Calculated properties

At the DFT (r2SCAN) level, CaLaAuGa (space group F-43m) shows a lowest optical phonon at the zone centre (negative if imaginary) of 58.57 cm⁻¹. At the Stillinger-Weber (force field) level, ordered ZnS0.5Se0.5 (space group P3m1) shows an energy relative to the R3m structure of 0.00 meV/atom.